{"compound": "PtSi2", "space_group": "Pnnm", "system": "(101) surface", "method": "r2SCAN", "work function Φ [eV]": 4.70}
{"compound": "Ag1 Bi1 Pd2 (331)", "space_group": "Fm-3m", "method": "r2SCAN", "work function Φ [eV]": 4.38}
{"compound": "Fe1 Mn1 Si2 (20-1)", "space_group": "P2_1", "method": "r2SCAN", "work function Φ [eV]": 4.72}
{"compound": "Ca3 Ga2 Zn3 (041)", "space_group": "Cmcm", "method": "r2SCAN", "work function Φ [eV]": 2.87}
{"compound": "Ge4 Hf3 Sc2 (001)", "space_group": "Pnma", "method": "r2SCAN", "work function Φ [eV]": 3.89}
{"compound": "C1 Se2 Ti6 (100)", "space_group": "C2/m", "method": "r2SCAN", "work function Φ [eV]": 4.02}
{"compound": "Ba2 S1 (111)", "space_group": "P4/nmm", "method": "r2SCAN", "work function Φ [eV]": 2.15}
{"compound": "Sb1 Sc2 Se1 (011)", "space_group": "Pmmn", "method": "r2SCAN", "work function Φ [eV]": 3.24}
{"compound": "ZrS (zirconium monosulfide)", "space_group": "P4/nmm", "system": "(001)-oriented surface", "method": "r2SCAN", "work function Φ [eV]": 3.35}
{"compound": "Ho3 N1 Tl1 (110)", "space_group": "Pm-3m", "method": "r2SCAN", "work function Φ [eV]": 2.81}
{"compound": "Sc4SeS4", "space_group": "C2/m", "system": "(101) surface", "method": "r2SCAN", "work function Φ [eV]": 3.51}
{"compound": "CaZnSi", "space_group": "P63/mmc", "system": "(10-13) surface", "method": "r2SCAN", "work function Φ [eV]": 3.23}